Compound; Theory; Remark; Minimum energy thermochemically required for the reaction at 0 K [eV]
gas-phase dissociative ionization e⁻ + RhCp(PMe3) → Rh(PMe3)⁺ + Cp + 2 e⁻; r2SCAN-D4//ωB97X-D3(BJ); "not checked against measurements; a ground state's spin is unsure"; 9.14